* zinc-blende GaAs (space group F$\bar{4}$3m, No. 216), pair made of a vacancy on the Ga sublattice and Si at the Ga position, charge 0, spin 1, about C1 symmetry, nucleus: As with 1 Si at 2.36 Å and 2 Ga at 2.46 to 2.48 Å, 3.9 Å from the atom with the most spin: r2SCAN on HSE06 geometries (remark: the ground state is unsure) net spin on the atom (in its Voronoi cell) 0.061 electrons
* the reaction Al(CH3)Cl2* → AlCl2* + CH3* on Al/Cu-terminated θ-CuAl2(101): harmonic transition-state theory on optB88-vdW//rev-vdW-DF2 (remark: the same calculation in rev-vdW-DF2 missed its lab check on barriers) log10 of the forward rate constant in s⁻¹ (200 °C) 6.6, log10 of the forward rate constant in s⁻¹ (300 °C) 7.6, log10 of the forward rate constant in s⁻¹ (400 °C) 8.3, log10 of the backward rate constant in s⁻¹ (300 °C, per site at unit coverages) 9.1, log10 of the reaction probability per collision from the gas (300 °C) 0.0
* ordered Hf$_{0.5}$Zr$_{0.5}$O$_2$ (space group Pc, No. 7), pair made of Y at the Zr position and N at the O position, polar orthorhombic phase, Hf and Zr in alternate (001) planes, charge +2, on the O site with 2 Hf at 2.04 to 2.13 Å and 1 Zr at 2.17 Å: DFT-r2SCAN Bader charge of O (one atom 2.8 Å from the defect's centre, the lower in value of 2 sorts there) -1.35 e, Bader charge of O (one atom 2.8 Å from the defect's centre, the higher in value of 2 sorts there) -0.91 e, Bader charge of O (mean over 2 atoms 2.9 Å from the defect's centre) -1.33 e, Bader charge of O (one atom 3.2 Å from the defect's centre) -1.34 e, Bader charge of O (one atom 3.3 Å from the defect's centre) -1.31 e, Bader charge of O (one atom 3.6 Å from the defect's centre) -1.35 e
* SiH(CH$_3$)$_3$(ads) → SiH(CH$_3$)$_2$(ads) + CH$_3$(ads) on Cl-covered Ru(0001), initial Cl coverage 5.9 atoms nm⁻², 1.02 nm² cell: harmonic transition-state theory on r2SCAN+rVV10//rev-vdW-DF2 (remark: the same calculation in rev-vdW-DF2 missed its lab check on clean surfaces' barriers; the barrier may be too high, as the path starts above the reactants' lowest state; only an estimate, as no saddle converged; may be too fast, as any rise to the separated fragments isn't counted) log10 of the forward rate constant in s⁻¹ (200 °C) 4.8, log10 of the forward rate constant in s⁻¹ (300 °C) 5.8, log10 of the forward rate constant in s⁻¹ (400 °C) 6.6
* amorphous indium-gallium oxide (3:1 In:Ga), O atom (bonded to 2 In and 1 Ga; 3.78 Å from the defect) at an O vacancy holding two H (charge +2; as one H on metal and a hydroxyl; the missing O was bonded to 4 In; nearest metals In at 2.2 Å, In at 2.2 Å, In at 2.2 Å, In at 2.7 Å and In at 3.8 Å): HSE06 on r2SCAN geometries (remark: such values missed their lab check; a learned potential made the glass) quadrupole coupling C_Q of ¹⁷O 5.63 MHz
* bare diamond(100), with symmetric dimers (2×1), N atom (in C8H23HfN4; bonded to 2 C and Hf, and to C of the surface) of reacted Hf(NMe2)4 (split into C8H23HfN4 (on C) and H (on C)), coverage 0.99 per nm²: HSE06 ΔSCF on r2SCAN+rVV10 geometries (remark: its lab check passed, but had no case like this; other products may be lower) core-level N 1s binding energy (from the vacuum level of the adsorbate-free surface, calibrated to one measured line) 404.89 eV
* the gas-phase dissociative ionization e⁻ + TaCl4(NiPr2) → TaCl4⁺ + NiPr2 + 2 e⁻: B2GP-PLYP-D3(BJ)//ωB97X-D3(BJ) (remark: not checked against measurements) thermochemical threshold energy at 0 K 10.60 eV
* amorphous gallium-zinc oxide (1:5 Ga:Zn), O atom (bonded to 1 Ga and 3 Zn; 3.61 Å from the defect) at an O vacancy (charge 0; the missing O was bonded to 1 Ga and 3 Zn; nearest metals Ga at 1.4 Å, Zn at 1.7 Å, Zn at 2.0 Å, Zn at 2.3 Å and Zn at 3.4 Å): LAK on r2SCAN geometries (remark: such values missed their lab check; a learned potential made the glass) quadrupole coupling C_Q of ¹⁷O 1.52 MHz
* β-Si$_3$N$_4$, pair made of a vacancy on the N sublattice and P at the Si position, on the N site with 3 Si neighbours at a mean 1.74 Å, net spin 0 μB at charge -2 and 1 μB at charge -3: DD-r2SCAN (remark: a lower electronic state was found; it has rearranged away from the named sites; such values missed their lab check) relaxation energy (charge -2, from the geometry of charge -3) 1.36 eV, Huang Rhys factor (charge -2, from the geometry of charge -3) 26, effective phonon energy (charge -2, along the -2/-3 configuration coordinate) 46 meV, relaxation energy (charge -3, from the geometry of charge -2) 1.71 eV, Huang Rhys factor (charge -3, from the geometry of charge -2) 63, effective phonon energy (charge -3, along the -2/-3 configuration coordinate) 24 meV
* MoSi2 (space group I4/mmm), cleavage through a sheet of S on Si sites in the (001) plane, C11b structure, 2.44 S per nm² or 1 per 4 primitive cells of the plane, neutral cell, cut between atomic planes 1.33 Å apart, with Si outermost on both sides, with S in the crystal before cleaving: DFT-r2SCAN Bader charge of S -0.86 e, shortest S-Mo distance 2.576 Å, expansion normal to the sheet 0.01 Å
* amorphous Ga-Zn oxide (Ga:Zn = 5:1), Ga atom (with a share of the trapped electrons; neighbours O at 1.86, 1.89 and 1.91 Å; nearest metal Ga at 2.40 Å; 1.43 Å from the defect) at an O vacancy with one H 2.2 Å away (charge -1; as H on metal; the missing O was bonded to 2 Ga and 1 Zn; the metals nearest to the vacant site are Ga at 1.4 Å, Ga at 1.6 Å, Zn at 2.4 Å, Ga at 2.7 Å and Zn at 3.1 Å): DFT-r2SCAN (remark: not checked against measurements; a learned potential made the glass; metals trap two of the electrons; without the cell's charged background, about 0.2 eV higher per unit of positive charge; with the core hole its sign may differ) initial-state Ga 1s binding-energy shift (relative to its element's mean in the defect-free film) -0.16 eV, initial-state Ga 1s binding-energy shift (relative to the same atom without the defect) 0.03 eV
* an O vacancy near the interface of monoclinic ZrO2(001) on amorphous SiO2, 0.6 Å into the amorphous SiO2 from interface 2, at a site bonded to 1 Si + 1 Zr: DFT-r2SCAN (remark: one site in one model; the same calculation in HSE06 missed its lab check) transition level above valence band of monoclinic ZrO2 (0/-1) 4.15 eV
* AlH3(N(CH3)3) adsorbed on Al-terminated γ-TiAl(110) precovered with 3.7 N(CH3)2 per nm², 1.37 nm² cell: RPBE//rev-vdW-DF2 (remark: the same calculation in rev-vdW-DF2 missed its lab check on clean surfaces; the layer rearranges into a higher form than its reference, and a lower one may exist; an adsorbed state may be short-lived) adsorption energy (negative if bound) 0.27 eV, change in adsorption energy from the clean surface (positive if weaker) 1.30 eV
* amorphous oxide with a metal composition of In:Ga:Zn = 1:4:1, O atom (bonded to 1 In and 2 Ga at 1.85 to 2.16 Å), defect-free, quenched sample 8: LAK on r2SCAN geometries (remark: such values missed their lab check; a learned potential made the glass) quadrupole coupling C_Q of ¹⁷O 5.06 MHz
* c-BN, pair made of a H interstitial defect and C at the B position, charge 0, C3v symmetry, atom: the defect's H, with 1 C and 1 N as neighbours: DFT-r2SCAN single-atom (Einstein) wavenumber (stiffest axis, with all other atoms held) 2729 cm-1, single-atom (Einstein) wavenumber (middle axis, with all other atoms held) 1536 cm-1, single-atom (Einstein) wavenumber (softest axis, with all other atoms held) 1525 cm-1
* rhombohedral LaAlO3 (space group R-3c), Si on O's site, with the pure elements as reservoirs: DFT-HSE06 (remark: an unsure finite-size correction; not checked against measurements) formation energy with Fermi level at valence band top (charge +6) -6.91 eV
* single Ge adatom on uncoated AlN(10$\bar{1}$0): rev-vdW-DF2 (remark: the same calculation in r2SCAN+rVV10 missed its lab check on barriers; assumes that the spin changes freely along the path) hopping diffusion barrier in the easiest direction 0.193 eV, hopping diffusion barrier in the second easiest direction 1.568 eV
* clean monoclinic ZrO$_2$($\bar{1}$11) slab, Si atom (bonded to 2 H and 2 N, and to O of the surface) of intact adsorbed SiH2(NEt2)2, coverage 0.75 per nm²: r2SCAN ΔSCF on r2SCAN+rVV10 geometries (remark: not checked against measurements) core-level Si 2p3/2 binding-energy shift (relative to Si bonded to 2 H and 2 N in gaseous SiH2(NEt2)2) -0.09 eV, initial-state part of the Si 2p3/2 shift (relative to Si bonded to 2 H and 2 N in gaseous SiH2(NEt2)2) 1.39 eV, final-state (screening) part of the Si 2p3/2 shift (relative to Si bonded to 2 H and 2 N in gaseous SiH2(NEt2)2) -1.48 eV
* gaseous Rh(acac)(C4H6), name: (acetylacetonato)(butadiene)rhodium: binary-encounter-Bethe (BEB) theory on G0W0 levels//ωB97X-D3(BJ) (remark: not checked against measurements) total electron-impact ionization cross section at 50 eV 32.5 Å², total electron-impact ionization cross section at 70 eV 34.4 Å², total electron-impact ionization cross section at 100 eV 33.7 Å², total electron-impact ionization cross section at 200 eV 27.1 Å², total electron-impact ionization cross section at 500 eV 16.1 Å², total electron-impact ionization cross section at 1000 eV 9.81 Å²
* the reaction Ir(Me-amd)(CO)2* → Ir(Me-amd)(CO)* + CO* on Ir(111) precovered with 1.9 Me-amd per nm², 1.61 nm² cell, Me-amd: N,N'-dimethylacetamidinate: r2SCAN+rVV10//rev-vdW-DF2 (remark: the same calculation in rev-vdW-DF2 missed its lab check on clean surfaces' barriers) activation barrier from the adsorbed reactant 0.07 eV, energy of the transition state relative to the gas-phase reactant -3.69 eV, energy of the transition state less that on the clean surface, both relative to the gas 0.31 eV
* α-quartz SiO$_2$(0001) with 9.7 geminal silanols per nm² after addition of 4.2 HCl per nm², recoil ejection of HCl from the surface, kick along the outward normal to the group HCl as a whole, which has no covalent bonds to the surface and whose H lies 0.93 Å below the highest atom, 1.44 nm² cell at 0 K: HSE06 on r2SCAN geometries (remark: not checked against measurements) frozen-atom removal energy (to take neutral HCl far away with every atom frozen) 0.21 eV
* tetragonal P4mm PbTiO$_3$(001) ferroelectric capacitor with Pt(001) electrodes under short-circuit boundary conditions, 17 cation planes thick, ending in TiO2, fcc Pt strained to fit the film, abrupt single-domain model, with Al in place of all the outermost cations at its top interface, polarized toward the top interface, planes counted from the interface that the polarization points away from: r2SCAN+rVV10 (remark: not checked against measurements) density of states at the Fermi level in cation plane 13 0.0089 per eV per cation, density of states at the Fermi level in cation plane 14 0.0017 per eV per cation, density of states at the Fermi level in cation plane 15 0.19 per eV per cation, density of states at the Fermi level in cation plane 16 0.032 per eV per cation, density of states at the Fermi level in cation plane 17 0.0019 per eV per cation
* V_O–2H complex near the a-Al$_2$O$_3$/β-Ga$_2$O$_3$($\bar{2}$01) interface, 3.3 Å into the β-Ga2O3 from interface 1: DFT-HSE06 (remark: one site in one model; not checked against measurements) binding energy (positive if bound) relative to 2 free H atoms (charge +1 before and after) 3.57 eV, binding energy (positive if bound) relative to 2 free H atoms (charge 0 before and after) 3.90 eV, binding energy (positive if bound) relative to 2 free H atoms (Fermi level at the CBM of β-Ga2O3) 3.90 eV
* cubic Y$_2$O$_3$ (space group Ia$\bar{3}$, No. 206), $\mathrm{K_{i}}$ diffusion, path: the lowest for long-range travel, charge +1: DFT-PBEsol (remark: not checked against measurements) migration barrier 1.52 eV, migration volume (positive if pressure raises the barrier) 5.1 Å³, slope of the migration barrier with tensile biaxial strain in the (001) plane (minimum over orientations) -116 meV/%, slope of the migration barrier with tensile biaxial strain in the (001) plane (maximum over orientations) -3 meV/%, slope of the migration barrier with tensile strain under uniaxial stress along [110] (minimum over orientations) -85 meV/%, slope of the migration barrier with tensile strain under uniaxial stress along [110] (maximum over orientations) 67 meV/%
* SiH2I2 adsorbed on Si-terminated TaSi2(10-12) precovered with 7.9 Br per nm², 1.53 nm² cell: rev-vdW-DF2 (remark: this method missed its lab check on clean surfaces; the surface itself rearranges; an adsorbed state may be short-lived; it may split as it lands; the layer has a lower arrangement that the search missed; may include a further rebuilding of the surface) adsorption energy (negative if bound) -0.44 eV
* bare β-Ga2O3(010), ordered monolayer of the carboxylic acid C11H5F17O2 (R-COOH → RCOO* + H*, R = 1H,1H,2H,2H-perfluorodecyl, H* on a surface anion), 1.46 molecules per nm², 1 per cell: rev-vdW-DF2 (remark: this kind of calculation missed its lab check; such changes were mostly too negative) change in work function on coating (the step in the vacuum level, with no band bending) -0.68 eV
* otherwise H-covered 3C-SiC(001)-2×1, reaction SiCl4(g) → SiCl3* + Cl* (dissociative adsorption) at the two atoms of one dimer (bare Si and bare Si), 1.52 nm² cell: transition-state theory on HSE06-D3(BJ)//r2SCAN+rVV10 (remark: r2SCAN+rVV10 missed its lab check on barriers) log10 of the rate of crossing the barrier in s⁻¹ (from the gas at 1 Torr, per free site, 1100 °C) 3.2, log10 of the rate of crossing the barrier in s⁻¹ (from the gas at 1 Torr, per free site, 1350 °C) 3.1, log10 of the rate of crossing the barrier in s⁻¹ (from the gas at 1 Torr, per free site, 1600 °C) 3.0, log10 of the rate constant of crossing the barrier in s⁻¹ (from the adsorbed state, 1100 °C) 11.5, log10 of the rate constant of crossing the barrier in s⁻¹ (from the adsorbed state, 1350 °C) 11.6, log10 of the rate constant of crossing the barrier in s⁻¹ (from the adsorbed state, 1600 °C) 11.6
* antipolar orthorhombic (Pbca) HfO2 with La on 12.5% of the cation sites, Si on 6.25% of the cation sites and compensating vacancies on 3.12% of the O sites, stress-free, one quasi-random Hf26La4Si2O62 cell: DFT (LDA) (remark: not checked against measurements) shortest edge of the pseudocubic cell 5.009 Å, middle edge of the pseudocubic cell 5.079 Å, longest edge of the pseudocubic cell 5.228 Å
* amorphous In-Ga-Zn oxide (In:Ga:Zn = 1:3:2), O atom (bonded to 2 Ga and 1 Zn; 3.60 Å from the defect) at an O vacancy (charge +2; the missing O was bonded to 2 Ga; nearest metals Ga at 1.6 Å, Ga at 2.7 Å, Zn at 2.8 Å, Ga at 3.1 Å and In at 3.5 Å): DFT-r2SCAN (remark: such values missed their lab check; a learned potential made the glass; includes a lasting rearrangement of the glass) quadrupole coupling C_Q of ¹⁷O 4.52 MHz, field-gradient asymmetry η 0.50
* amorphous In-Zn oxide (In:Zn = 1:2), mean spectrum of 8 random O atoms, defect-free, quenched sample 4, 1 eV broadening, energy scale calibrated to ZnO's measured peak: r2SCAN with half a core hole (remark: such values missed their lab check; a learned potential made the glass) onset of the O K-edge absorption (where the cross-section reaches 0.25 Mb) 531.44 eV, centroid of the O K-edge absorption (over 528 to 548 eV) 538.46 eV, peak energy of the O K-edge absorption (the only peak) 533.8 eV
* β-ZrF4(100) with one added ZrF4 unit, reaction ZrBr* + F* + HBr(g) → ZrBr2* + HF(g) at the added Zr atom (originally bonded to 6 F), 1.54 nm² cell: rev-vdW-DF2//r2SCAN+rVV10 (remark: not checked against measurements) reaction energy of the ligand's uptake 0.38 eV
* gas-phase protolysis of the aluminum complex Al(CH$_3$CH(CH$_3$)O)(CH$_3$)$_2$ by CH$_3$CH$_2$OH to give Al(CH$_3$CH$_2$O)(CH$_3$)$_2$ + CH$_3$CH(CH$_3$)OH: transition-state theory with Eckart tunneling on ωB97M-V//ωB97X-D3(BJ) (remark: this method missed its lab check on rates; overstated, as the saddle lies below the reactants) log10 of the rate constant in cm³ molecule⁻¹ s⁻¹ (100 °C, high-pressure limit) -9.7, log10 of the rate constant in cm³ molecule⁻¹ s⁻¹ (200 °C, high-pressure limit) -9.8, log10 of the rate constant in cm³ molecule⁻¹ s⁻¹ (300 °C, high-pressure limit) -10.4, log10 of the rate constant in cm³ molecule⁻¹ s⁻¹ (400 °C, high-pressure limit) -11.1